First-principles data

crystal	symmetry	case	method	remark	result
metathesis reaction ReF<sub>6</sub> + BH<sub>3</sub> → ReHF<sub>5</sub> + BH<sub>2</sub>F in the gas phase	-	-	PW6B95-D3(BJ)//ωB97X-D3(BJ)	not checked against measurements; strong spin-orbit coupling is left out	H(TS) − H(separated reactants) at 298 K, doublet path, step 2 of 2 -44.2 kJ mol⁻¹
gas-phase ion-pair formation e⁻ + NiH(dmamp) → NiH⁻ + dmamp⁺ (rearranged) + e⁻	-	dmamp: 1-dimethylamino-2-methyl-2-propoxo	r2SCAN-D4//ωB97X-D3(BJ)	not checked against measurements; a ground state's spin is unsure	thermodynamic threshold energy at 0 K 8.15 eV
bare InAs(110)	-	band of the antisymmetric Hf-Cl stretch of Cl bonded to Hf (one mode per cell) at the reacting site after the step HfCl4 → HfCl3* + Cl*, 1.6 nm² cell	rev-vdW-DF2	the product may have lower forms	harm. freq. 352 cm-1
pristine (101) facet of anatase TiO<sub>2</sub>	-	intact adsorbed BF3, surface coverage 0.86 nm⁻²	r2SCAN on r2SCAN+rVV10 geometries	-	change in vacuum level on adsorption (after minus before) 0.87 eV
a 3-atom Mo cluster on graphene	-	lowest form found, unreacted with the surface	DFT-PBEsol	the same calculation in r2SCAN+rVV10 missed its lab check; the program warned about an electronic state	detachment energy of one atom to an isolated adatom 3.80 eV
monoclinic (P21/c) ZrO2 with La on 6.25% of the cation sites and Cl on 3.12% of the anion sites	-	stress-free, one quasi-random Zr30La2O62Cl2 cell	DFT-HSE06	-	⟨ε^S⟩, static relative permittivity 20.8; smallest principal component of the clamped static dielectric tensor 17.8; second-largest principal static permittivity at constant strain 21.9; largest principal static dielectric constant at fixed strain 22.8
cubic ZnS	F-43m	O_S substitutional defect at a 30° Shockley partial with S core, Burgers vector 1/6⟨112⟩, line along ⟨110⟩, glide plane (111), core structure: glide set, unreconstructed, one defect per 15.2 Å of line	DFT-r2SCAN	this method missed its lab check in Si	binding energy to the dislocation in charge state 0 (positive = attractive) 0.73 eV
amorphous In-Ga-Zn-O (In:Ga:Zn = 3:2:1)	-	O atom (bonded to 1 In, 2 Ga and 1 Zn at 1.85 to 2.25 Å), non-defective cell, melt-quench realization 4	DFT-r2SCAN	such values missed their lab check; a learned potential made the glass	¹⁷O quadrupolar coupling constant C_Q -2.53 MHz; η<sub>Q</sub> 0.36
nickel substituting for copper at the (211) twin boundary in θ-CuAl<sub>2</sub>	-	solute concentration at the boundary of 1 atom/0.74 nm²	RPBE	not checked against measurements	minimum segregation energy over all sites, relative to a substitutional site in bulk CuAl<sub>2</sub> (negative if bound) -0.16 eV
amorphous In-Ga-Zn-O (In:Ga:Zn = 2:3:1)	-	O atom (bonded to 1 In and 3 Ga; to 3 Ga without the defect; 3.44 Å from the defect) at an O vacancy (charge +2; the missing O was bonded to 2 In and 2 Zn; nearest metals In at 1.8 Å, Zn at 2.0 Å, Zn at 2.3 Å, In at 3.0 Å and Ga at 3.3 Å)	HSE06 on r2SCAN geometries	such values missed their lab check; a learned potential made the glass	¹⁷O quadrupolar coupling constant C_Q 2.98 MHz
α-cristobalite SiO2(101) with 4.9 single silanols per nm²	-	loss peak (mostly the O-H stretch of weakly hydrogen-bonded OH bonded to Si; the lower in wavenumber of 2 such) in the infrared difference spectrum (after less before, reacting groups only, field normal to the surface, 20 cm-1 line width) of the step O-H* + Ir(MeCp)(chd) → O-Ir(chd)* + MeCpH (chd = 1,3-cyclohexadiene), 1.6 nm² cell	r2SCAN+rVV10	such values missed their lab check in r2SCAN+rVV10; the product may have lower forms	harm. freq. 3697 cm-1
gaseous As(SiH3)	-	name: (silyl)arsenic	binary-encounter-Bethe (BEB) theory on G0W0 levels//ωB97X-D3(BJ)	not checked against measurements	total ionisation cross section σ<sub>ion</sub> for 70 eV electrons 9.03 Å²; total ionisation cross section σ<sub>ion</sub> for 100 eV electrons 8.20 Å²; total ionisation cross section σ<sub>ion</sub> for 200 eV electrons 5.89 Å²; total ionisation cross section σ<sub>ion</sub> for 500 eV electrons 3.20 Å²; total ionisation cross section σ<sub>ion</sub> for 1000 eV electrons 1.88 Å²
wurtzite GaN	-	Sc<sub>Ga</sub>–V<sub>N</sub>, charge +2, spin 1/2, about Cs symmetry, nucleus: Ga with 4 N at 1.92 to 1.98 Å, 6.35 Å from the atom with the most spin, mean of 2 alike	r2SCAN on HSE06 geometries	-	⁶⁹Ga quadrupole coupling constant 13.0 MHz; net spin within the atom's Voronoi cell 0.004 electrons
wurtzite AlN with Si on 6.25% of the cation sites and compensating vacancies on 2.08% of the cation sites	-	(0001) film at 0% biaxial strain, one quasi-random Al44Si3N48 cell, lowest unconstrained path found for polarization reversal in 48 formula units	r2SCAN+rVV10	-	transition-state cell volume normalized per cation site 20.89 Å^3; ratio of lattice constants c/a at the transition state 1.627; calculated VBM–CBM gap (at the transition state) 3.4 eV
bare a-Al<sub>2</sub>O<sub>3</sub>	-	Zr atom (in Cl3Zr; bonded to 3 Cl, and to 2 O of the surface) of reacted ZrCl4 (split into Cl3Zr (on Al and O) and Cl (on Al)), surface coverage 0.90 nm⁻²	HSE06 ΔSCF on r2SCAN+rVV10 geometries	not checked against measurements; one small patch, and a learned potential made the glass; other products may be lower; less sure for a transition metal in a compound	E<sub>B</sub>(Zr 3d5/2) − E<sub>B</sub>(Zr 3d5/2 of Zr bonded to 4 Cl in gas-phase ZrCl<sub>4</sub>) -0.61 eV
cubic Ta	Im-3m	kink in the [001]-directed step bounding the (110) terrace, non-reconstructed (14 7 -1) vicinal slab, 11.5 Å kink separation, 7.0 Å terrace width, mean for 11-coordinate tantalum atoms counting bonds up to 3.41 Å	DFT-PBEsol	-	displacement Δz from the ideal bulk site along the outward normal of the vicinal surface 0.01 angstrom; mean bond strain with respect to the bulk crystal -0.3 %; centre of gravity of the occupied d states referenced to the Fermi energy -1.59 eV
orthorhombic PbZrO<sub>3</sub>	-	Fe<sub>Pb</sub> defect, 4g Wyckoff position, first coordination shell of 4 oxygen atoms at an average distance of 2.50 Å	DFT-HSE06	less sure for a partly filled d or f shell; the host's gap is unsure; this method missed its lab check	(2+/1+) CTL above the VBM 0.63 eV; (2+/1+) CTL below the CBM 3.29 eV; (1+/0) CTL above the VBM 1.60 eV; (1+/0) CTL below the CBM 2.32 eV; (0/1-) CTL above the VBM 3.40 eV; (0/1-) CTL below the CBM 0.52 eV
zircon-type ZrSiO<sub>4</sub>	-	Al<sub>Si</sub>–F<sub>O</sub>, charge 0, atom: O with 1 Al at 1.70 Å and 2 Zr at 2.05 to 2.22 Å, 1.7 Å from the defect	r2SCAN ΔSCF	such values missed their lab check	E<sub>B</sub>(O 1s) − E<sub>B</sub>(O 1s, perfect crystal) -0.74 eV; initial-state contribution to the O 1s core-level shift relative to the perfect crystal -0.62 eV; final-state contribution to the O 1s core-level shift relative to the perfect crystal -0.12 eV
a single Zn adatom at a B step (with a triangular microfacet) of Cu(111)	-	-	transition-state theory on r2SCAN+rVV10	this method missed its lab check on barriers; the prefactor is assumed, and may be tenfold off	Γ<sub>ex</sub> per path for step descent at 25 °C 5e+08 s⁻¹; Γ<sub>ex</sub> per path for step descent at 100 °C 2.5e+09 s⁻¹; Γ<sub>ex</sub> per path for step descent at 250 °C 1.6e+10 s⁻¹; Γ<sub>ex</sub> per path for step descent at 400 °C 4.5e+10 s⁻¹
the reaction SiH3CH3* → CH3* + SiH3* on Si-terminated tetragonal MoSi2(112) precovered with 2.4 (CH3)3CN per nm²	-	1.65 nm² cell	optB88-vdW//rev-vdW-DF2	not checked against measurements	energy of reaction with all species adsorbed separately -0.42 eV
β-Ga<sub>2</sub>O<sub>3</sub>	-	N<sub>O</sub>–Zn<sub>Ga</sub>, most stable geometry for each charge state	DD-r2SCAN	the pair may not be bound; not checked against measurements	minimum principal component of the elastic dipole tensor, charge state -2, Fermi level at the valence band maximum (positive for expansion) 8.1 eV; second-largest principal value of the elastic dipole tensor P<sub>ij</sub> at q = -2 with the Fermi level at the valence band edge (positive sign for expansion) 11.1 eV; P<sub>1</sub> in the -2 charge state for E<sub>F</sub> = E<sub>v</sub> (elastic dipole principal values ordered P<sub>1</sub> ≥ P<sub>2</sub> ≥ P<sub>3</sub>, positive for dilatation of the crystal) 12.7 eV
otherwise adsorbate-free GaAs(110) surface	-	reaction H* + H* → H2(g) (recombinative desorption) at two top atoms that face each other across a trough (Ga-H and As-H), slab model with a 1.35 nm² lateral cell	RPBE//r2SCAN+rVV10	not checked against measurements	reaction energy to the separated products -0.50 eV; ΔE<sub>rxn</sub> (adsorbed products, before desorption) -0.44 eV; ΔE<sub>des</sub> of the gaseous product -0.06 eV
a (111) superlattice of perovskite BaTiO3 and CaTiO3	-	3 and 1 cation planes in turn, stress-free, space group P1	r2SCAN+rVV10	not checked against measurements	effective CN of Ca atoms 7.8; maximum Ca displacement from the ideal position 0.46 angstrom; mean Ti–X distance (X = bonded atom) 1.947 angstrom; shortest Ti bond length 1.816 angstrom; effective CN of Ti atoms 5.3; maximum Ti displacement from the ideal position 0.21 angstrom
bare cubic TaN(100), distorted	-	surface Ta atom (bonded to 5 N, and to C of the adsorbate; 0.6 Å below the adsorbate-free surface's top heavy atom) beside intact adsorbed AlMe2Cl, coverage 0.65 per nm²	PBEsol ΔSCF on r2SCAN+rVV10 geometries	its lab check passed, but had no case like this; the thin slab distorts; the surface is metastable, as it has a lower form; the slab is probably too thin, so it may be 0.4 eV off; its calibration, in a metal, may not carry over	Ta 4f7/2 core-level binding energy (CLBE, Fermi-level reference, aligned to one measured peak) 23.72 eV
β-Si<sub>3</sub>N<sub>4</sub>(0001) surface with 6.0 NH<sub>2</sub>/nm² and 6.0 NH/nm²	-	reaction N-SiH2(NHtBu)* + N → N-SiH(NHtBu)* + NH (hydrogen abstraction by a radical; following N-H* + SiH2(NHtBu)2 → N-SiH2(NHtBu)* + tBuNH2; the grafted Si is bonded to one NH of the surface), simulation box cross-sectional area: 1.50 nm2	transition-state theory on HSE06-D3(BJ)//r2SCAN+rVV10	not checked against measurements	common logarithm of the reaction rate in s⁻¹ per open site under 1 Torr of reactant gas at 100 °C 1.4; common logarithm of the reaction rate in s⁻¹ per open site under 1 Torr of reactant gas at 200 °C 2.2; common logarithm of the reaction rate in s⁻¹ per open site under 1 Torr of reactant gas at 300 °C 2.7; common logarithm of the reaction rate in s⁻¹ per open site under 1 Torr of reactant gas at 400 °C 3.1; log10(k<sub>f</sub>/s⁻¹) at 100 °C starting from the adsorbed pre-reaction complex 7.6
BP (F-43m) with Be on 3.12% of the B sites (1.3×10²¹ cm⁻³)	-	periodic array of neutral dopants, at the undoped r2SCAN lattice, no spin-orbit coupling	LAK on r2SCAN geometries	not checked against measurements	band velocity at the Fermi surface normalized to the undoped band's (corrected for the dopant array's band folding) 0.98; unfolded-band spectral weight at k<sub>F</sub> 89 %; Be character of the band at the Fermi surface 3.9 %; contribution of the replaced host atom to the band at the Fermi surface before doping 1.4 %
[Cd(C<sub>2</sub>H<sub>3</sub>O<sub>2</sub>)<sub>2</sub>(H<sub>2</sub>O)<sub>3</sub>] dissolved in water	-	distorted octahedral, singlet, ligand bound by 3 carboxyl O; ligand, in any protonation state: acetate	ωB97M-V/SMD//B3LYP-D4 with no outer waters	-	lowest Cd–O(carboxyl) Wiberg bond index 0.12; highest Wiberg bond index for coordination of the ligand's carboxyl oxygen to cadmium 0.15; Cd–OH₂ bond order (Wiberg) 0.09
fluorinated (10-10)-oriented wurtzite ZnO, fluorine areal density 11.9×10¹⁴ cm⁻²	-	ligand transfer F* + SiI(CH3)3 → I* + SiF(CH3)3, which hands I to a top Zn atom (originally bonded to 4 F and 1 O), periodic surface cell, 1.34 nm² in area	RPBE//r2SCAN+rVV10	r2SCAN+rVV10 missed its lab check on barriers; a higher saddle may lie on the way; a more strongly bound state lies off this path; the surface is metastable, as it has a lower form	overall energy barrier, desorption included (largest energy rise from any state to any later state) 1.14 eV
P4mm PbZr<sub>0.5</sub>Ti<sub>0.5</sub>O<sub>3</sub>(001) ferroelectric capacitor with SrO-terminated SrVO<sub>3</sub>(001) top and bottom electrodes in short circuit	-	17-cation-plane film ending in (Zr,Ti)O<sub>2</sub>, chemically ordered alloy, cubic perovskite SrVO<sub>3</sub> lattice-matched to the film, atomically abrupt single-domain model	RPBE on r2SCAN+rVV10 geometries	the same calculation in r2SCAN+rVV10 missed its lab check; sensitive to spin; carriers spilled into the film in r2SCAN+rVV10, so barriers and fields reflect a pinned band edge, not the interface; includes any change in the interface's bonding	electron barrier with polarization pointing away from the electrode minus that with it pointing toward the electrode 1.73 eV
Al on In's site with added F near the interface of amorphous HfO2 on amorphous In2O3	-	0.3 Å into the amorphous In2O3 from interface 1	DFT-r2SCAN	one site in one model; the passivant doesn't stay bonded at the defect; not checked against measurements	E<sub>bind</sub> (> 0 if bound) relative to interstitial F 5.8 Å into amorphous In<sub>2</sub>O<sub>3</sub>, E<sub>F</sub> at mid-gap (a-In<sub>2</sub>O<sub>3</sub>) -0.26 eV; binding energy relative to interstitial F 5.8 Å into amorphous In<sub>2</sub>O<sub>3</sub>, bound positive, Fermi level at the amorphous In<sub>2</sub>O<sub>3</sub> conduction band edge -0.26 eV
hexagonal Ti<sub>5</sub>Si<sub>3</sub>	P6<sub>3</sub>/mcm	Cl<sub>i</sub> defect, P_HCl = P_H<sub>2</sub> = 1 bar, solid solution only, compounds not considered	PBEsol on rescaled r2SCAN geometries	not checked against measurements; beyond the dilute limit, so only a formal value	log₁₀ c<sub>eq</sub> (dissolved Cl atoms per host atom, T = 100 °C) 7.9; log₁₀ c<sub>eq</sub> (dissolved Cl atoms per host atom, T = 400 °C) 1.7; log₁₀ c<sub>eq</sub> (dissolved Cl atoms per host atom, T = 800 °C) -1.1
TaCl<sub>5</sub> adsorbate on 4H-SiC(0001) with a complete Si–H termination layer	-	molecular adsorption, coverage 1.02 nm⁻²	r2SCAN+rVV10	-	deformation energy of the surface 0.00 eV; adsorbate deformation energy 0.00 eV; adsorbate-slab interaction energy, excluding deformation energies -0.34 eV; non-local van der Waals contribution to the adsorption energy -0.29 eV; adsorption-induced change in zero-point energy 0.01 eV; highest normal-mode wavenumber of the adsorbate in the harmonic approximation 409 cm-1